Q: What does vdW-DF2 give for LaCuPb (P63mc)?
A: The D(E) averaged from about 0.2 eV below to about 0.2 eV above E_F is 0.229 states/eV per atom.

Task: estimate the PBEsol+SOC result for UIr2Ge2 (I4/mmm) ((001)-plane biaxial strain: +3%) (remark: not the ground state; doubtful).
Answer: D(E) averaged from about 0.2 eV below to about 0.2 eV above E_F 1.479 states/eV per atom, maximum local spin moment 1.505 Bohr magnetons and largest orbital moment magnitude on any atom 2.573 Bohr magnetons

Q: What does HSE give for Sr2CuPd3P4 (P-4m2)?
A: The D(E) averaged from about 0.2 eV below to about 0.2 eV above E_F is 0.306 states/eV per atom.

Task: estimate the r²SCAN result for La4PtSe3 (Cmmm) (-0.5% uniaxial strain parallel to [010]).
Answer: D(E) averaged from about 0.2 eV below to about 0.2 eV above E_F 0.690 states/eV per atom, E_strained − E_unstrained 0.248 meV atom⁻¹ and stress along the uniaxial loading direction (positive for tension) -0.534 GPa

Q: What does r²SCAN give for tetragonal Mo2B?
A: The D(E) averaged from about 0.2 eV below to about 0.2 eV above E_F is 0.644 states/eV per atom.

Q: What does DFT-LDA give for L21 TiCu2Al?
A: The D(E) averaged from about 0.2 eV below to about 0.2 eV above E_F is 0.435 states/eV per atom and the avg. Fermi velocity v_F is 4.841 10⁵ m/s.

Q: What does HSE12s give for hcp Al (P6_3/mmc) (+1.6% uniaxial deformation along [0001], cell otherwise fixed)?
A: The D(E) averaged from about 0.2 eV below to about 0.2 eV above E_F is 0.367 states/eV per atom and the avg. Fermi velocity v_F is 16.64 10⁵ m/s.

Q: What does HSE give for Ru4RhNi (P3m1) (at a pressure of 7.5 GPa)?
A: The D(E) averaged from about 0.2 eV below to about 0.2 eV above E_F is 0.691 states/eV per atom.

Q: What does PBEsol+SOC give for MgY2Ni4Si3 (P-4m2) ((110)-plane biaxial strain: +1.5%)?
A: The D(E) averaged from about 0.2 eV below to about 0.2 eV above E_F is 0.682 states/eV per atom.

Task: estimate the N12-SX result for BiTe (Fm-3m).
Answer: D(E) averaged from about 0.2 eV below to about 0.2 eV above E_F 0.713 states/eV per atom

Q: What does AM05 give for MnB (I41/amd)?
A: The D(E) averaged from about 0.2 eV below to about 0.2 eV above E_F is 0.736 states/eV per atom, the spin polarization around the Fermi energy is 25.78 % and the maximum local spin moment is 1.803 Bohr magnetons.

Q: What does PBEsol+SOC give for WV4C5 (P3m1)?
A: The D(E) averaged from about 0.2 eV below to about 0.2 eV above E_F is 0.613 states/eV per atom.

Task: estimate the MGGAC result for ordered PuAs0.75P0.25 (Pm-3m) ((001)-plane biaxial strain: +1%).
Answer: D(E) averaged from about 0.2 eV below to about 0.2 eV above E_F 1.270 states/eV per atom, spin polarization around the Fermi energy 89.12 % and maximum local spin moment 5.010 Bohr magnetons

Q: What does TASK give for Ag3PrBi2 (P-3m1)?
A: The D(E) averaged from about 0.2 eV below to about 0.2 eV above E_F is 0.693 states/eV per atom, the spin polarization around the Fermi energy is 85.22 % and the maximum local spin moment is 2.060 Bohr magnetons.

Q: What does SCAN+rVV10 give for SnCd2S2Se (I4mm) ((110)-plane biaxial strain: +1.5%)?
A: The D(E) averaged from about 0.2 eV below to about 0.2 eV above E_F is 0.125 states/eV per atom.

Task: estimate the DFT-LDA result for FePd6Sb (P4/mmm) ((001)-plane biaxial strain: -1.5%).
Answer: D(E) averaged from about 0.2 eV below to about 0.2 eV above E_F 0.812 states/eV per atom, spin polarization around the Fermi energy -43.11 %, maximum local spin moment 3.203 Bohr magnetons, E_strained − E_unstrained 4.648 meV atom⁻¹ and average in-plane stress (tensile positive) -3.418 GPa